compound	symmetry	system	method	volume [Å³ per atom]
Ni2In-type MnCoGe	-	+0.8% biaxial strain in the (10-10) plane	DFT-HSE06	13.4
W₃Mo	Ama2	-	SevenNet-l3i5 (machine-learned potential)	16.3
CsRbLa₂O₄	P-6m2	+1.5% biaxial strain in the (0001) plane	TM	20.6
Ta₄NiIr₇	C2/m	-	r2SCAN+rVV10+SOC	14.8
Ag₂CdVTe₄	I-42m	-	DFT-r2SCAN	31.9
Al₂S₂ClBr	Cm	-1.2% biaxial strain in the (010) plane	r2SCAN+D3(BJ)	24.5
Bi₂O₂ClI	P4mm	-	DFT-PBEsol	21.5
stannite Ag₂ZnSnTe₄	-	-	DFT-r2SCAN	32.2